Computed values

Task: estimate the DFT (r2SCAN) result for silver in place of an ruthenium atom in amorphous Ru₈₀P₂₀ (averaged over sites) (remark: a learned potential made the glass).
Answer: Bader effective charge of Ag, positive for electron loss -0.03 e, Bader volume of Ag 14.5 Å^3, μ(Ag) 0.0 μ_B and NN distance around Ag 2.51 Å